Computed values

| compound | system | functional | remark | result |
|---|---|---|---|---|
| gaseous B(CF3)3⁻ | doublet, anion of: tris(trifluoromethyl)borane | ωB97X-D3(BJ) | - | zero-point energy 1.237 eV |
| monoclinic HfO2 (-111) surface after fluorination (18.3 × 10¹⁴ F atoms/cm²) | C atom (bonded to H and 2 O) of intact adsorbed HCOOH, coverage 0.76 per nm² | r2SCAN ΔSCF on r2SCAN+rVV10 geometries | not checked against measurements; the surface is metastable, as it has a lower form; a bond of the surface opens; less sure, as electrons probably drifted into a level that the hole pulls down | core-level C 1s binding-energy shift (relative to C bonded to H and 2 O in gaseous HCOOH) 0.78 eV; final-state (screening) part of the C 1s shift (relative to C bonded to H and 2 O in gaseous HCOOH) -1.62 eV |
| the gas-phase dissociative electron attachment e⁻ + ZnMe(NHMe) → Zn(NHMe) + CH3⁻ | - | CCSD(T)//ωB97X-D3(BJ) | not checked against measurements | thermochemical threshold energy at 0 K 3.30 eV |
| aqueous cleavage of the Si-B bond of Si(OH)3-BH3⁻ (a cluster model of boron-doped silicon) by OH⁻ | 3 further explicit waters, etchant at 1 mol/L, dissociative path | r2SCAN-D4/SMD//B3LYP-D4 | this method missed its lab check; the change with temperature is unreliable; continuum solvation is poor at so high a charge | log10 of the Eyring rate per bond in s⁻¹ (80 °C, 1 mol/L of etchant) -4.6 |
| amorphous In-Ga-Zn-O (In:Ga:Zn = 1:1:2) | O atom (neighbours Ga at 1.80 Å (which has 4 O), Ga at 2.06 Å (6 O), In at 2.11 Å (5 O); 3.51 Å from the defect) at an O vacancy (charge 0; the missing O was bonded to 1 In, 1 Ga and 2 Zn; nearest metals Zn at 1.6 Å, Zn at 1.7 Å, In at 2.1 Å, Ga at 2.9 Å and Ga at 3.7 Å), 1 eV broadening, energy scale calibrated to ZnO's measured peak | r2SCAN with half a core hole | not checked against measurements; a learned potential made the glass; includes a lasting rearrangement of the glass | peak cross-section of the O K-edge absorption (1st of 3 peaks) 1.10 Mb; peak cross-section of the O K-edge absorption (2nd of 3 peaks) 0.82 Mb; peak cross-section of the O K-edge absorption (3rd of 3 peaks) 0.57 Mb |
| hydrogenated amorphous silicon-carbon alloy (a-SiC:H) with 42 at.% H (model composition Si40C44H60) | reaction Si-Si + H2O → Si-OH + H-Si of one molecule with one Si-Si bond, at one 2.41 Å bond picked as typical, with the attacked Si bonded to 3 C and 1 Si, and the leaving Si to 3 C and 1 Si at angles of 100°, 104° and 118° to the bond | PBE0-D3(BJ) on r2SCAN+rVV10 geometries | the glass is a bond-switching model; the highest of 2 saddles | computed gap of the cell at Γ (at the transition state) 3.44 eV |
| gas-phase reaction CH3CH2SH + Si(OH)(OSiH3)3 → H2O + Si(OSiH3)3(SCH2CH3) | second reactant: a molecular model of a lone silanol; surface modeled: silica | transition-state theory with Eckart tunneling on ωB97M-V//ωB97X-D3(BJ) | not checked against measurements | log10 of the reaction probability per collision (100 °C, high-pressure limit) -27.5; log10 of the reaction probability per collision (200 °C, high-pressure limit) -23.4; log10 of the reaction probability per collision (300 °C, high-pressure limit) -20.6; log10 of the reaction probability per collision (400 °C, high-pressure limit) -18.6 |
| PH2(a) → PH(a) + H(a) on the Si-terminated (111) face of NiSi2 | - | harmonic transition-state theory on rev-vdW-DF2 | this method missed its lab check on barriers | log10 of the forward rate constant in s⁻¹ (200 °C) 4.5; log10 of the forward rate constant in s⁻¹ (300 °C) 5.9; log10 of the forward rate constant in s⁻¹ (400 °C) 6.8; log10 of the backward rate constant in s⁻¹ (300 °C, per site at unit coverages) 5.0 |
| CNC(CH2)NC(ads) on Rh(111) | - | rev-vdW-DF2 | this method missed its lab check | formation energy (against CH4(g), NH3(g) and H2(g)) 5.91 eV |
| single tantalum atom adsorbed on the Si/Ta-terminated (110) face of Ta2Si in the CuAl2 structure | ideal cut, lowest-energy termination | RPBE | the same calculation in r2SCAN missed its lab check on pure metals' adatoms; its lowest form is Ta on Si's site plus Si adatom; this ideal face wouldn't be stable in equilibrium | migration barrier (along [001]) 2.01 eV; activation energy of diffusion, formation plus migration (along [001], stoichiometric crystal at 300 °C) 3.41 eV; saddle-point energy relative to the unreconstructed defect (along [001]) 1.75 eV; migration barrier (across [001]) 2.01 eV; activation energy of diffusion, formation plus migration (across [001], stoichiometric crystal at 300 °C) 3.41 eV; saddle-point energy relative to the unreconstructed defect (across [001]) 1.75 eV |
| substitutional Ni on one Si site 6.1 Å below the Si-terminated CoSi2(111) surface | - | r2SCAN+rVV10 on rescaled rev-vdW-DF2 geometries | the same calculation in rev-vdW-DF2 missed its lab check on pure metals; the thin clean slab is slightly more stable with its upper planes slid | substitution energy (Ni taken from ferromagnetic solid Ni, Si returned to solid Si) 0.90 eV |
| bare TiN (100) substrate | C atom (bonded to O and Mo, and to Ti of the surface) of intact adsorbed Mo(CO)6, coverage 0.86 per nm² | r2SCAN ΔSCF on r2SCAN+rVV10 geometries | its lab check passed, but had no case like this | core-level C 1s binding energy (from the Fermi level, calibrated to one measured line) 284.58 eV |